Computed values

transition-state theory on optB88-vdW//r²SCAN+rVV10 (no better than guessing on published processes) predicts that the initial uptake of bis(tert-butylimido)bis(dimethylamido)molybdenum with no inhibitor on pristine Mo(110) compared to a-Ta2O5 with a surface OH density of 4.7 per nm² (partial pressure of the precursor: 10 Pa) (remark: r2SCAN+rVV10 missed its lab check on sticking probabilities; first steps on ideal surfaces, not a film's selectivity; one patch of a glass that a learned potential made; the slab has a lower form; this approach missed its lab check on selectivity; uptake on Mo(110) may be too high; uptake on Ta2O5 may be too high) has a log10 of the ratio of the uptake rate on Mo(110) to that on Ta2O5 at 150 °C of 0.0, a log10 of the ratio of the uptake rate on Mo(110) to that on Ta2O5 at 250 °C of 0.0 and a log10 of the ratio of the uptake rate on Mo(110) to that on Ta2O5 at 350 °C of 0.0.